DFT results

monoclinic HfS$_3$Zr (C2/m), ε_[100] = +1.6%, uniaxial; DFT (r2SCAN); calculated E$_{gap}$: 0.00 eV